Crystal	Space group	Theory	Result
Tl2SBr6	Fm-3m	PBEsol	electron effective mass m* 0.29 m_0
Nb10SnPb	C2/m, #12	r2SCAN	V/N 18.7 Å³/atom